Simulation summary

According to r2SCAN+D3(BJ), a neutral vacant Cl site (next to 2 Mg and 1 V) in Cl6 Mg1 V2 in C2/m (27-atom supercell, elemental reference states) (remark: not the ground state) has a formation energy of 4.70 eV.
At the HSE06 level, a neutral Ge vacancy (next to 1 Ge and 3 Sn) in SnGe in Cm (36-atom cell, Sn-rich) (remark: doubtful: it includes the strain energy of another functional's geometry) shows a formation energy of 2.28 eV.
At the BEEF-vdW level, a neutral vacant Pt site (next to 6 Ag and 6 Pt) in Ag2 Pt3 in R-3m (in the platinum-rich limit, using a cell of 35 atoms) (remark: doubtful: it includes the strain energy of another functional's geometry) shows a formation energy of 1.25 eV.
According to HSE06, a neutral Si vacancy (9-fold site) in HfRh6Si4 in P-6m2 (33-atom cell, from the pure elements) (remark: doubtful: it includes the strain energy of another functional's geometry) has a formation energy of 4.42 eV.